ClInNaP (P2/m, No. 10), at 3 GPa; DFT-PBE (remark: doubtful); D(E) averaged from about 0.4 eV below to about 0.4 eV above E$_F$ 0.211 states/eV per atom
4H-Ge (P63/mmc), -4.5% biaxial strain in the (0001) plane, other dimensions held; Tersoff (force field); frequency of the lowest Γ-point optical mode (negative values denote imaginary frequencies) 80.60 cm-1
NbS$_3$SeW (Pm, No. 6); PBE+D3(BJ); formation enthalpy -0.96 eV atom⁻¹
MnP-type NiSi (Pnma, No. 62), +1.6% biaxial strain in the (001) plane; DFT (LDA); elastic strain energy 5.874 meV per atom; mean in-plane stress (negative in compression) 4.921 GPa